DFT results

When the (111) surface of vacancy-ordered double perovskite Cs2SnCl6 (space group Fm-3m) (12.4 Å film) is calculated with PBE, the surface energy is 0.06 J/m². When a (0 0 1) slab of yttrium niobate (YNbO4) (space group P2/c) (13.1 Å slab) is calculated with revPBE (remark: doubtful: it includes the strain energy of another functional's geometry), the surface energy is 0.55 J/m². We ran WC on the BaPbH6(11-20) surface (space group R-3m) (7.2 Å slab) (remark: doubtful: it includes the strain energy of another functional's geometry) and found that its surface energy is 0.26 J/m². When the B2PSb(11-20) surface (space group P3m1) (3.5 Å slab) is calculated with revPBE (remark: doubtful: it includes the strain energy of another functional's geometry), the surface energy is 0.56 J/m².